DFT results

With rev-vdW-DF2, we obtain for a two-dimensional (2D) nanosheet of ordered W0.5Mo0.5Te2 [No. 12] (2-layer) a mean distance to the nearest neighbour of 2.730 Å, a height between the outermost atoms of 10.72 Å and a mean spacing of the layers of 7.094 Å. Calculations on the (010) surface of PdNiSi2 [P21/m] (5.1 Å film) with PBE yield a mean distance to the nearest neighbour of 2.292 Å, a distance between the film's outermost nuclei of 3.367 Å and a shortest distance between two atoms of 2.230 Å. Calculations on a sheet of MoSTe [P-3m1] (1 layer) with PBE+D3(BJ) yield a mean distance to the nearest neighbour of 2.519 Å, a height between the outermost atoms of 3.391 Å and a lattice constant a of 3.325 Å. With PBEsol, we obtain for MgO (110) [No. 225] (22.3 Å thick film) a mean distance to the nearest neighbour of 2.078 Å, a distance between the film's outermost nuclei of 20.77 Å and a shortest distance between two atoms of 2.007 Å.